DFT results

1. GaAl2Bi3 [P3m1, No. 156]: PBEsol elastic constant C44 19.41 GPa
2. HgZnSe2 [P-3m1]: PBEsol+D3(BJ) lowest optical phonon at the zone centre (negative if imaginary) 10.93 cm⁻¹